DFT results

Within DFT-r2SCAN, CoTiSi (space group P-62m) is found to have a V/N of 12.7 A^3/atom.
Within DFT-PBEsol, Ti2Ni3 (space group C2/m) is found to have an average distance between Ni and its 12 nearest neighbours of 2.588 angstrom.
AlNi2Nb (space group P4/mmm) was studied in DFT-r2SCAN, where its calculated density equals 7.668 g/cm³, its avg. NN distance rNN equals 2.513 angstrom, its lattice constant a equals 2.770 angstrom, its c equals 6.695 angstrom and its mean bond length between the Ni site and its 13 nearest neighbours equals 2.666 angstrom.
Within DFT-r2SCAN, GeSi7C2 (space group R3m) (at 4 GPa) is found to have a lattice constant a of 3.524 angstrom, a c of 44.21 angstrom, a calculated density of 3.073 g/cm³, an avg. NN distance rNN of 2.103 angstrom, a minimum first-shell distance around C of 1.885 angstrom and a largest C–ligand distance in the first coordination shell of 2.121 angstrom.
In2Al2NP2As (space group Pm) was studied in DFT-PBEsol, where its formation energy from the elements equals -0.37 eV/atom.
Within DFT-PBEsol, Al3As2Sb (space group Imm2) is found to have a bulk modulus B of 65 GPa.
Within DFT-PBEsol, Al3Ga2BiAs6 (space group P3m1) is found to have a formation energy from the elements of -0.23 eV/atom.
Within DFT (LDA), Pt2SnSe6 (space group P-3m1) (remark: doubtful: it includes the strain energy of another functional's geometry) is found to have a formation energy from the elements of -0.37 eV/atom.
AgCuBa2 (space group R3m) was studied in DFT-r2SCAN, where its in-plane ρ0 × λ (⊥ c) equals 38.33 10⁻¹⁶ Ω m² and its (ρλ)_c equals 33.87 10⁻¹⁶ Ω m².
Within LAK, CdFrICl2 (space group P4/mmm) is found to have an electron effective mass of 0.23 m0.
Mg2Ge (space group P-62m) was studied in PET-MAD-S 1.6 (machine-learned potential), where its formation energy from the elements equals -0.26 eV/atom. When Mg2Ge (Fm-3m) is measured, the formation enthalpy is -115 kJ/mol (298 K, derived from thermodynamic data).
InPd2Li (space group Fm-3m) was studied in DFT-r2SCAN (remark: without LO-TO splitting), where its top zone-centre optical mode equals 345 cm^-1.
InAl7Cu2Ag2 (space group Fmm2) was studied in PET-OMat-S (machine-learned potential), where its V/N equals 18.1 A^3/atom.
α-quartz SiO2 (space group P3221) was studied in DFT-r2SCAN, where its calculated VBM–CBM gap equals 6.59 eV. In the lab, it shows a band gap of 9.0 eV (quartz, approximate).
Within DFT-HSE06, SnSi3 (space group Pmma) (under uniaxial strain of -3% in the [001] direction) is found to have a calculated VBM–CBM gap of 0.00 eV.
Ir6Lu2YCa3 (space group Cmmm) was studied in r2SCAN+rVV10, where its formation energy from the elements equals -0.56 eV/atom.
Within HISS, LaAgO (space group P4/nmm) is found to have a lowest ω_opt(Γ) (< 0 if imaginary) of 43.41 cm^-1.
Within DFT-r2SCAN, SnCd (space group Pm-3m) (remark: doubtful) is found to have a ⟨vF⟩ of 12.86 10⁵ m/s.
Be2HgSnTe4 (space group P3m1) was studied in PET-MAD-S 1.6 (machine-learned potential) (remark: without LO-TO splitting), where its top zone-centre optical mode equals 434 cm^-1.
Within PET-OMat-S (machine-learned potential), Bi6La3SbAs2 (space group C2/m) ((010) biaxial strain, ε = -0.5%) (remark: doubtful: it relaxed to a cell whose proportions differ from the given one's by over 8%) is found to have a ΔE vs. the undeformed cell of 0.502 meV/atom and an average in-plane normal stress (+ tensile, − compressive) of -0.562 GPa.
PtTa3Hf2 (space group R-3m) was studied in rev-vdW-DF2, where its electronic DOS in a window of about ±0.2 eV centered on the Fermi energy equals 0.698 states/eV per atom.
Within DFT-HSE06, BaSiTe3 (space group C2/m) is found to have a calculated density of 4.987 g/cm³, an avg. NN distance rNN of 2.698 angstrom, a lattice constant a of 12.53 angstrom, a b of 10.19 angstrom, a c of 5.740 angstrom and a conventional unit cell angle β of 94.55 deg.
Ti3Ta3N4 (space group P4mm) (using the Ta3W3N4 cell parameters) was studied in DFT-PBEsol, where its electron-phonon resistivity at 300 K equals 37.1 μΩ cm.
Within HISS+SOC, PbPt3 (space group Pm-3m) (using the Pt3Al cell parameters) is found to have a lowest ω_opt(Γ) (< 0 if imaginary) of 133.0 cm^-1.
Li2SrO2 (space group I41/amd) was studied in LDA+U, where its calculated minimum direct energy gap equals 3.435 eV.
TiSTe (space group P-6m2) was studied in r2SCAN+rVV10, where its formation energy from the elements equals -0.99 eV/atom.
WCuAl (space group Fmmm) was studied in DFT-PBEsol, where its electronic DOS in a window of about ±0.2 eV centered on the Fermi energy equals 0.444 states/eV per atom, its isotropically averaged Drude plasma energy equals 4.000 eV and its ρ0λ averaged over transport directions equals 14.75 10⁻¹⁶ Ω m².
Within DFT-r2SCAN, Al6GaAs7 (space group R3m) is found to have an electron effective mass of 0.33 m0.
GaAu2BaGe (space group I-4m2) ((110) biaxial strain, ε = -0.75%) was studied in DFT-PBEsol, where its lowest ω_opt(Γ) (< 0 if imaginary) equals 56.68 cm^-1.
ScCaSe2 (space group P4/mmm) was studied in SG4, where its formation energy from the elements equals -1.74 eV/atom.
Within DFT-HSE06, Hg2MgZn3S6 (space group Cm) is found to have a calculated VBM–CBM gap of 1.87 eV.
La5Te (space group P4/mmm) was studied in DFT-r2SCAN, where its electronic DOS in a window of about ±0.2 eV centered on the Fermi energy equals 1.206 states/eV per atom, its isotropically averaged Drude plasma energy equals 3.043 eV, its ab-plane unscreened plasma frequency equals 3.087 eV, its Drude plasma frequency for light polarized along c equals 2.953 eV, its ρ0λ averaged over transport directions equals 17.26 10⁻¹⁶ Ω m² and its in-plane ρ0 × λ (⊥ c) equals 15.76 10⁻¹⁶ Ω m².